compound, symmetry, functional, remark, result
Ca2CuAlO4, P4/mmm, hybrid DFT (HSE06), -, calculated least direct gap 3.35 eV
Ba5Ta4O15, P63mc, hybrid DFT (HSE06), -, calculated least direct gap 4.44 eV; density 7.82 g/cm³; energy above competing phases 22 meV/atom
CsAcTe2, Fd-3m, hybrid DFT (HSE06), -, calculated least direct gap 2.33 eV; calculated band gap with spin-orbit coupling 2.06 eV
K3Na(SeO4)2, C2/c, hybrid DFT (HSE06), -, calculated least direct gap 5.96 eV; calculated band gap with spin-orbit coupling 5.95 eV
MnC2H3PO6·2H2O, P2_1/c, r²SCAN+U+rVV10, -, calculated least direct gap 4.28 eV
Ga4SbP3, Pmn2_1, hybrid DFT (HSE06), -, calculated least direct gap 1.62 eV; calculated band gap with spin-orbit coupling 1.55 eV
MgHg3Se4, P-43m, r²SCANh, -, calculated least direct gap 0.76 eV; density 6.87 g/cm³; energy above competing phases 11 meV/atom
Mg4S5Cl6, P-1, hybrid DFT (HSE06), -, calculated least direct gap 3.81 eV
CuBSeS, Cc, r²SCANh, -, calculated least direct gap 2.27 eV; calculated band gap with spin-orbit coupling 2.26 eV; density 5.00 g/cm³; energy above competing phases 10 meV/atom
AgGaOS, P2_1/c, hybrid DFT (HSE06), -, calculated least direct gap 1.81 eV; calculated band gap with spin-orbit coupling 1.81 eV; density 5.00 g/cm³; energy above competing phases 93 meV/atom
ZnBeSe2, I-42d, hybrid DFT (HSE06), -, calculated least direct gap 3.60 eV; calculated band gap with spin-orbit coupling 3.46 eV; density 4.86 g/cm³; energy above competing phases 13 meV/atom
FeAlN2, P3m1, hybrid DFT (HSE06), -, calculated least direct gap 2.87 eV
Cd2GeS4, I-42m, HSE06+D3, -, calculated least direct gap 3.32 eV; calculated band gap with spin-orbit coupling 3.21 eV; density 4.19 g/cm³; energy above competing phases 8 meV/atom
AgBe2AlO4, P-3m1, hybrid DFT (HSE06), -, calculated least direct gap 4.00 eV; calculated band gap with spin-orbit coupling 3.45 eV
Na3MgP2O6N, C2221, hybrid DFT (HSE06), -, calculated least direct gap 5.64 eV
SrB2O4, P2_1/c, hybrid DFT (HSE06), -, calculated least direct gap 8.22 eV
SnSi9, P2/c, hybrid DFT (HSE06), -, calculated least direct gap 1.16 eV; calculated band gap with spin-orbit coupling 1.01 eV
ZnSiF6, R-3, DFT (r2SCAN), -, calculated least direct gap 7.00 eV
ZnInAl2AsSe4, P1, hybrid DFT (HSE06), -, calculated least direct gap 2.60 eV; calculated band gap with spin-orbit coupling 2.51 eV
HfF3, Pnma, hybrid DFT (HSE06), -, calculated least direct gap 2.40 eV
CuBe2InTe4, I-4, hybrid DFT (HSE06), -, calculated least direct gap 1.80 eV
KScTe2, R-3m, hybrid DFT (HSE06), -, calculated least direct gap 2.24 eV; calculated band gap with spin-orbit coupling 1.23 eV
CaMoS4, C2/m, DFT (r2SCAN), -, calculated least direct gap 1.55 eV
Ca3Al2Hf2SiO12, I4_1/acd, hybrid DFT (HSE06), -, calculated least direct gap 6.32 eV; density 5.18 g/cm³; energy above competing phases -12 meV/atom
Bi2Ti5Sn17O48, P1, r²SCANh, -, calculated least direct gap 2.26 eV; calculated band gap with spin-orbit coupling 2.06 eV; density 6.70 g/cm³; energy above competing phases 40 meV/atom
CaMn2Si4O12, P-1, r²SCAN+U+rVV10, -, calculated least direct gap 2.75 eV
AlSiTe, R-3m, hybrid DFT (HSE06), -, calculated least direct gap 1.98 eV; calculated band gap with spin-orbit coupling 1.61 eV
LiCu3Ge2O6, C2/m, hybrid DFT (HSE06), -, calculated least direct gap 2.48 eV; calculated band gap with spin-orbit coupling 2.48 eV; density 5.81 g/cm³; energy above competing phases -21 meV/atom
X1-Tm2SiO5, -, hybrid DFT (HSE06), 4f levels left out, calculated least direct gap 6.80 eV; calculated band gap with spin-orbit coupling 6.51 eV
Mg2BiI, I-42d, hybrid DFT (HSE06), -, calculated least direct gap 1.66 eV
KGdN2H2, R-3m, hybrid DFT (HSE06), -, calculated least direct gap 2.76 eV; calculated band gap with spin-orbit coupling 2.74 eV; density 4.71 g/cm³; energy above competing phases 115 meV/atom
ZnNi3O4, Pm-3m, r²SCAN+U, -, calculated least direct gap 2.45 eV